DFT results

(100)-oriented LaPdGeN surface (space group P4/nmm), slab thickness = 5.9 Å by HSE06 (remark: doubtful: it includes the strain energy of another functional's geometry) -> surface energy σ 1.1 J/m^2
ZnSiSb2 (space group I-42d), (110) surface, 10.7 Å film by r2SCAN -> surface energy σ 0.6 J/m^2
(11-20)-oriented InGa$_{4}$AsSb$_{4}$ surface (space group R3m), slab thickness = 4.3 Å by r2SCAN -> surface energy σ 0.4 J/m^2
(010)-oriented Ca$_{2}$NiC$_{2}$ surface (space group P-3m1), slab thickness = 8.9 Å by r2SCAN -> surface energy σ 0.7 J/m^2